Simulation summary

At the PET-OMAD-S (machine-learned potential) level, Pt3NiAl4 (R3) shows a lowest Γ-point phonon frequency excluding acoustic modes (imaginary reported as negative) of 94.04 cm-1. According to r2SCAN+rVV10, orthorhombic PAsO<sub>4</sub> (Pnma, No. 62) ((001)-plane biaxial strain: -0.8%) has a lowest Γ-point phonon frequency excluding acoustic modes (imaginary reported as negative) of 60.91 cm-1.